polar orthorhombic (Pca21) Hf0.5Zr0.5O2 with Ge on 6.25% of the cation sites, (111) film at -2% biaxial strain, one quasi-random Hf15Zr15Ge2O64 cell, uniform polarization reversal with the polar and spacer layers swapping roles by PBEsol (remark: the same calculation in r2SCAN+rVV10 missed its lab check; real films switch at far lower fields) => intrinsic switching field from the maximum slope of the energy path, forward 7.2 MV/cm, backward-switching intrinsic E$_c$, from the steepest gradient of the energy–polarization path 6.3 MV/cm
the hcp Ru(0001) / 4 atomic planes of rock-salt TiN(001) / hcp Ru(0001) junction, listed from the bottom up, matched at 16:11:16 surface cells, strained by up to 2.1%, each crystal's close-packed rows turned from the last one's by 4° then 4° by r2SCAN (remark: this method missed its lab check; an idealized interface) => work of adhesion between the TiN and the upper Ru 2.06 J/m²
gas-phase reaction SiHMe(OEt)2 + HF → SiHMeF(OEt) + EtOH by PBE0-D3(BJ) (remark: not checked against measurements; the barrier from the reactants' complex may be much higher) => one-step barrier height in enthalpy at 298 K with respect to the free reactants 42.8 kJ mol⁻¹, activation entropy at 298 K and 1 bar for a single step, relative to separated reactants -155 J/(mol K)
bare Mo(110), full inhibitor layer of butanethiol (bound by BuSH → C4H9S* + ½ H2), 1.54 nm² cell, 5.9 molecules per nm² by r²SCAN+rVV10 (remark: this method missed its lab check on layers' densities and losses) => mean reaction energy per molecule -2.71 eV, reaction energy for re-adsorption of the most weakly bound molecule -2.35 eV
gaseous NiCl2(NH3)⁺, doublet, cation of: amminedichloronickel by PBE0-D3(BJ)//ωB97X-D3(BJ) (remark: a ground state's spin is unsure) => ΔE$_{elec}$ (quartet − doublet) -0.12 eV
the gas-phase dissociative ionization e⁻ + GaMe2Et → GaMeEt + CH3⁺ + 2 e⁻ by CCSD(T)//ωB97X-D3(BJ) (remark: not checked against measurements) => thermochemical threshold at 0 K 13.06 eV
gas-phase fragmentation of the WHF⁻ anion to WF⁻ and atomic hydrogen by ωB97M-V//ωB97X-D3(BJ) (remark: not checked against measurements; a ground state's spin is unsure) => dissociation energy at 0 K 3.02 eV
MoOBr$_3$_ads → MoOBr$_2$_ads + Br_ads on silicon-terminated Mo$_3$Si(110) by harmonic transition-state theory on rev-vdW-DF2 (remark: this method missed its lab check on barriers; no saddle, as the path falls straight to the products) => log10(k$_1$/s⁻¹), forward step, T = 200 °C 12.7, log10(k$_1$/s⁻¹), forward step, T = 300 °C 12.8, log10(k$_1$/s⁻¹), forward step, T = 400 °C 12.8, log10 of the backward rate constant in site⁻¹ s⁻¹ at 300 °C and unit coverages 9.9
full-Heusler Ga$_2$RhLi by r²SCAN + SOC (remark: not checked against measurements) => ρ₀ × λ, isotropic constant electron mean free path 8.27 ×10⁻¹⁶ Ω m²
wurtzite GaN with Sc on 29.2% of the cation sites, stress-free, one quasi-random Ga34Sc14N48 cell, uniform polarization reversal through the layered hexagonal structure by PBEsol (remark: not checked against measurements) => energy barrier for polarization reversal 215.6 meV per formula unit, energy of the polarization-reversed state with respect to the starting state, for a fixed dopant arrangement 1.0 meV per formula unit
HfO$_2$:La (Pca2₁, 6.25% cation-site substitution, 1.56% of O sites vacant for charge balance), stress-free, one quasi-random Hf30La2O63 cell, uniform polarization reversal with the polar and spacer layers swapping roles by PBEsol (remark: not checked against measurements) => energy of the polarization-reversed state with respect to the starting state, for a fixed dopant arrangement 27.7 meV per formula unit, ½ΔP on switching, c-axis component 47.2 μC/cm2
diffusion of the Si self-interstitial along the coincidence interface of Si-terminated CoSi2(111) with Ti(0001), matched at 7:12 surface cells, rotated by 10.9°, Ti strained by -2.2% and -2.2% by PBEsol (remark: the same calculation in r2SCAN missed its lab check; an idealized interface; may depend on the cell's width; metastable, as the host can rebuild around the defect; the defect probably lies lower away from the interface; not relaxed in its magnetic state; the defect's lowest form includes an antisite, and might come apart; the interface was relaxed in a higher electronic state) => lowest-direction migration energy relative to bulk -1.53 eV, migration barrier in the easiest direction minus the bulk's, plus the segregation energy -2.98 eV
wet-chemical oxidation of the Ge-Ge bond in a GeH(GeH$_3$)$_2$-GeH$_3$ cluster representing germanium by aqueous HO$_2$⁻, 3 further explicit waters, etchant at 1 mol/L, one-step oxidation by ωB97M-V/SMD//B3LYP-D4 (remark: this method missed its lab check; ωB97M-V's barriers for Ge and SiGe are far above those from measured etch rates) => gas-phase electronic energy component of the Gibbs free energy of activation at 25 °C -24.5 kJ mol⁻¹, implicit-solvent correction to the activation free energy at 25 °C 90.7 kJ mol⁻¹, contribution of the zero-point energy change to the free energy of activation at 25 °C 1.5 kJ mol⁻¹, thermal enthalpy contribution to the Gibbs free energy of activation at 25 °C 2.9 kJ mol⁻¹, −TΔ‡S (25 °C) 48.3 kJ mol⁻¹
epsilon-SnCu$_3$ [Pmmn], r2SCAN structure, axes a < c < b by r2SCAN => Fermi velocity averaged over the Fermi surface 11.1 ×10⁵ m/s
atomic H adsorbed on Al/Ni-terminated NiAl(110) precovered with 6.4 Al(CH3) per nm², 0.94 nm² cell by optB88-vdW//rev-vdW-DF2 (remark: the same calculation in rev-vdW-DF2 missed its lab check on clean surfaces) => reaction energy of formation from gaseous H$_2$ -0.01 eV, coverage-induced change in adsorption energy from the clean surface (positive if weaker) 0.23 eV
wurtzite AlN doped with 33.3% In on the cation sites, (0001) film at +2% biaxial strain, one quasi-random Al32In16N48 cell, single domain by r2SCAN (remark: not checked against measurements) => piezoelectric stress coefficient e$_{33}$ 1.61 C/m2, piezoelectric stress coefficient e$_{31}$ -0.45 C/m2, piezoelectric stress coefficient e$_{15}$ -0.25 C/m2, piezoelectric modulus e$_{31}$,f of a laterally clamped film -1.00 C/m2